formula, symmetry, case, functional, remark, result
HfTe, I4₁md, "[110], [001] shear strain component = +6.75%", MACE-MPA-0 (machine-learned potential), without LO-TO splitting, ω_max(Γ) 170 cm⁻¹
RuPb₂, I4/mcm, lattice parameters set to RuSn₂ values, HSE06, -, computed Eg 0.0 eV
Ag₂HgSnSTe₃, Cm, under an applied pressure of 6 GPa, r²SCAN, without LO-TO splitting, ω_max(Γ) 345 cm⁻¹
Ag3AuTeSe, R3, +1.6% biaxial strain in the (0001) plane, HSE06, -, V/N 25 Å3/atom